formula  space group  case  method  density of states within about 0.4 eV of the Fermi level [states/eV per atom]
Y2CuAl7  P4mm  neutral antisite aluminum on the yttrium sublattice (next to 16 Al), periodic cell with 30 atoms  DFT-HSE06  0.287
V5Co  Cmmm  -  r2SCAN+rVV10  1.044
YScPt2  P21/m  -  DFT (LDA)  0.551
Ta2W4Mo  R-3m  neutral vacant tungsten site (next to 3 Mo, 4 Ta and 7 W), periodic cell with 28 atoms  DFT-PBEsol  0.551
Rh2PtIn  P4/mmm  -  DFT-r2SCAN  0.829
Co2AgS4  I41/amd  P substituting for S, 1 in 16  DFT-HSE06  0.279
Ta5Pd  P4/mmm  neutral He interstitial, 24-atom cell  DFT-HSE06  0.724
ordered Ga3.5Al0.5N3P  P3m1  neutral vacant phosphorus site (next to 4 Ga), periodic cell with 48 atoms  SG4  0.088